Li substituting for Pd (11-fold site) in Pd6GeSi2 (P31m) (1 in 18) was studied in GGA-PBE, where its density of states within about 0.4 eV of the Fermi level equals 0.183 states/eV per atom.
Within DFT-LDA, tetragonal CaAg (P4/mmm, #123) is found to have a density of states within about 0.4 eV of the Fermi level of 0.687 states/eV per atom, a Drude plasma energy (mean over directions) of 6.294 eV, a Drude plasma energy (in the basal plane) of 6.296 eV, a Drude plasma energy (along c) of 6.289 eV, a resistivity times mean free path, ρλ (mean over directions) of 9.428 10⁻¹⁶ Ω m² and a resistivity times mean free path, ρλ (in the basal plane) of 9.435 10⁻¹⁶ Ω m².
The point defect P_B (site 1 of 2) in orthorhombic ScTaB4 (Pmmm, #47) (25% P substitution) was studied in r²SCAN, where its density of states within about 0.4 eV of the Fermi level equals 0.366 states/eV per atom.
Within vdW-DF-cx, the point defect V_Nb^0 (site 1 of 2) in rhombohedral HfNb2TiSi4 (R3m, #160) (supercell size: 32 atoms) is found to have a density of states within about 0.4 eV of the Fermi level of 0.521 states/eV per atom.
The point defect La_Gd^0 in rhombohedral LaGdH6 (R-3m, #166) (supercell size: 32 atoms) was studied in GGA-PBEsol, where its density of states within about 0.4 eV of the Fermi level equals 0.111 states/eV per atom, its spin polarisation near the Fermi level equals -79.43 %, its net spin moment of the cell equals 20.76 μB and its largest spin moment on one atom equals 6.877 μB.
Within revPBE, NbWO4 (F222) is found to have a density of states within about 0.4 eV of the Fermi level of 0.264 states/eV per atom and an energy of mixing from NbO2 and WO2 in the I41/amd structure of -17.40 meV/atom.
Within WC, the point defect V_Ba^0 in cubic Ba2NaOsO6 (Fm-3m, #225) (supercell size: 30 atoms) (remark: doubtful) is found to have a density of states within about 0.4 eV of the Fermi level of 0.190 states/eV per atom.
As substituting for Ge in SiGe (Iba2) (1 in 16) was studied in r²SCAN, where its density of states within about 0.4 eV of the Fermi level equals 0.171 states/eV per atom.
Within r²SCAN, the point defect Pb_Ge in rhombohedral Co3PdGeSi3 (R3, #146) (substituted fraction x = 1/4) is found to have a density of states within about 0.4 eV of the Fermi level of 0.366 states/eV per atom.
tetragonal KAu4Sn2 (I4/mcm, #140) was studied in WC, where its density of states within about 0.4 eV of the Fermi level equals 0.337 states/eV per atom.
Within r2SCAN+rVV10, VTaNbC3 (P3m1) is found to have a density of states within about 0.4 eV of the Fermi level of 0.418 states/eV per atom.
The point defect Bi_V in rutile vanadium dioxide (P42/mnm, #136) (12.5% Bi doping, +2.4% biaxial strain in the (001) plane) was studied in GGA-PBE, where its density of states within about 0.4 eV of the Fermi level equals 0.424 states/eV per atom, its spin polarisation near the Fermi level equals 85.38 %, its net spin moment of the cell equals 5.998 μB and its largest spin moment on one atom equals 1.124 μB.